restructured form of adsorbate-free C54-TiSi2(001) after adsorbing 11.5 I per nm², 1.57 nm^2 surface supercell by r²SCAN+rVV10 (remark: a rebuilt layer, which a real surface needn't reach; from a provisional projection) -> mean ICOHP of the intact back bonds to Si, Ti before the modification (surface Si bonded to 1 I of the added atoms) -2.44 eV, mean ICOHP of the intact back bonds to Si, Ti after the modification (surface Si bonded to 1 I of the added atoms) -2.50 eV